Computed values

1. orthorhombic Sc3Mg2Ru (Cmmm, #65): DFT-r2SCAN electronic DOS at the Fermi energy 0.38 per eV per atom
2. orthorhombic Ta6MoMn5 (Cmmm, #65): DFT-r2SCAN product of resistivity and electron mean free path along the least favourable axis 15.9 ×10⁻¹⁶ Ω m²